DFT results

With PBEsol+DMFT, we obtain for LaCoGe3 in I4mm a largest lasting moment of a d shell in the paramagnet of 0.087 μB, a largest instantaneous moment of a d shell of 1.370 μB and a mass enhancement of the quasiparticles of 1.135. With hybrid DFT (HSE06), we obtain for HfTiGe in I4/mmm a formation energy of -0.72 eV/atom. With DFT-PBEsol, we obtain for Zr4GeSi in I422, #97 (remark: without LO-TO splitting) a highest zone-center phonon of 326 cm-1. With DFT (LDA), we obtain for LaNiO2 in P4/mmm, #123 (under biaxial strain of -2.4% in the (001) plane) (remark: without LO-TO splitting) a highest zone-center phonon of 652 cm-1. With PBEsol+SOC, we obtain for MnAlO3 in R-3, #148 (remark: not the ground state) a density of states within about 0.2 eV of the Fermi level of 0.585 states/eV per atom, a largest spin moment on one atom of 3.661 μB and a largest orbital moment on one atom, in size of 0.014 μB. With hybrid DFT (HSE06), we obtain for Cd5S4Se in Cm, #8 ([010] axis strained uniaxially by +4.5%) a calculated smallest direct gap of 1.821 eV, an energy relative to the unstrained cell of 8.124 meV/atom and a uniaxial stress, positive in tension of 2.218 GPa. Calculations on SrCaSi in F-43m, #216 with hybrid DFT (HSE06) yield a lowest optical phonon at the zone centre (negative if imaginary) of 158.6 cm⁻¹. With DFT-PBEsol, we obtain for 4H-Ge in P63/mmc (-2.4% uniaxial strain along [11-20]) (remark: without LO-TO splitting) a highest zone-center phonon of 292 cm-1. In experiments on unstrained Ge (diamond, Fd-3m), the highest zone-centre phonon is 300.6 cm⁻¹ (Raman).